Calculated properties

According to r²SCAN, the cobalt interstitial (Co_i) in ordered AlSb0.125As0.875 (space group #216) (an ordered alloy) has a distance from the Co atom to its nearest neighbour, Al (charge +1) of 2.51 Å.